With MS-PBEl, we obtain for TiPtAl2 (space group #123) a near-Fermi-level density of states (DOS, window half-width ≈ 0.2 eV) of 0.353 states/eV per atom and a mean Fermi speed of 4.285 10⁵ m/s.
Calculations on Ti3Co3GeSi2 (space group #174) (uniaxial strain ε = -1.5% along [0001]) with WC yield a near-Fermi-level density of states (DOS, window half-width ≈ 0.2 eV) of 0.830 states/eV per atom.
Calculations on KLi2AcBi2 (space group #164) with SevenNet-0 (machine-learned potential) yield a formation enthalpy of -0.7 eV atom⁻¹.
Calculations on infinite-layer SrCuO2 ((100) in-plane biaxial strain of -2.4%) with vdW-DF yield an average volume per atom of 14 Å^3/atom.